We ran Meep, on r²SCAN on Pd5GaP in P4/mmm (gap: HSE06) and found that its mask's difference in best focus between two pitches is 6.0 nm and its contrast of the mask's dense lines is 97.8 %. When Mo3Si4 in I4/mmm, #139 (gap: HSE06) is calculated with Meep, on r²SCAN, the mask's difference in best focus between two pitches is 5.3 nm and the contrast of the mask's dense lines is 93.8 %. When ScTiO in P4/nmm, #129 (gap: HSE06) is calculated with Meep, on r²SCAN, the mask's difference in best focus between two pitches is 8.1 nm and the contrast of the mask's dense lines is 97.4 %. We ran an index that was given by hand on Hf2RuAl3 in P63/mmc, #194 (gap: HSE06) (remark: with an index that was given by hand) and found that its mask's difference in best focus between two pitches is 15.0 nm, its thickness for an optical density of 3 at 193 nm is 57 nm, its contrast of the mask's dense lines is 92.6 %, its film's refractive index n at 193 nm is 0.87 and its film's extinction coefficient k at 193 nm is 2.01. We ran Meep, on r²SCAN on MgTiIn2 in P4/mmm, #123 (gap: HSE06) and found that its mask's difference in best focus between two pitches is 16.7 nm and its contrast of the mask's dense lines is 91.8 %. When FeSi (iron monosilicide) in Pm-3m, #221 (gap: HSE06) is calculated with an index that was given by hand (remark: with an index that was given by hand), the mask's difference in best focus between two pitches is 8.7 nm, the thickness for an optical density of 3 at 193 nm is 47 nm, the contrast of the mask's dense lines is 98.5 %, the film's refractive index n at 193 nm is 6.20 and the film's extinction coefficient k at 193 nm is 1.89. We ran Meep, on r²SCAN on TiCrIr2B2 in P-62m (gap: HSE06) and found that its mask's difference in best focus between two pitches is 8.5 nm and its contrast of the mask's dense lines is 93.3 %. We ran Meep, on PBEsol on Sc3IrAl3Si2 in P-62m, #189 (gap: HSE06) and found that its mask's difference in best focus between two pitches is 9.4 nm and its contrast of the mask's dense lines is 91.8 %. When Ca3Rh2Bi3 in Cmcm, #63 (gap: HSE06) is calculated with Meep, on PBEsol, the mask's difference in best focus between two pitches is 9.5 nm and the contrast of the mask's dense lines is 93.2 %. We ran Meep, on r²SCAN on YIr3B2 in P6/mmm, #191 (gap: HSE06) and found that its mask's difference in best focus between two pitches is 6.1 nm and its contrast of the mask's dense lines is 98.5 %. We ran Meep, on r²SCAN on La2NiPtO6 in P21/c (gap: own) and found that its mask's difference in best focus between two pitches is 14.7 nm and its contrast of the mask's dense lines is 99.9 %. When Fe3Co7 in P4/mmm (gap: HSE06) is calculated with Meep, on r²SCAN, the mask's difference in best focus between two pitches is 11.3 nm and the contrast of the mask's dense lines is 95.3 %.